compound & space group & theory & result \\
\hline
yttrium iridium oxide Y$_{6}$IrO$_{12}$ & R$\bar{3}$, rhombohedral & MACE-MPA-0 (machine-learned potential) & heat of formation -3.1 eV/atom \\
NiSi (nickel monosilicide) & C2/m, monoclinic & DFT-PBEsol & near-Fermi-level density of states (DOS, window half-width ≈ 0.2 eV) 0.320 states/eV per atom \\